First-principles data

| formula | space group | system | functional | energy relative to the P63mc (form 1) phase [meV/atom] |
|---|---|---|---|---|
| 6H-silicon carbide | - | initial structure: P63mc, variant 2 | PET-OMat-S (machine-learned potential) | 1.68 |
| 4H-ZnS | P63mc | started as P63mc (form 2) | PET-OMat-S (machine-learned potential) | 0.75 |